DFT results

Calculations on Pb substituting for W in MnP-type WP (Pnma) (1 in 16) with TM yield a density of states within about 0.4 eV of the Fermi energy of 0.498 states/eV per atom.
With optB86b-vdW, we obtain for a neutral tantalum vacancy in tetragonal TaTiHf2N (P4/mmm, #123) (40-atom cell) a density of states within about 0.4 eV of the Fermi energy of 0.782 states/eV per atom.
Calculations on a substitutional indium impurity at the rhodium site (site 1 of 2) in orthorhombic RhNb (Pmma, #51) (1 in 12) with rVV10 yield a density of states within about 0.4 eV of the Fermi energy of 0.863 states/eV per atom.
Calculations on rhombohedral Al2In4P3Sb3 (R3, #146) with DFT (r2SCAN) yield a density of states within about 0.4 eV of the Fermi energy of 0.066 states/eV per atom.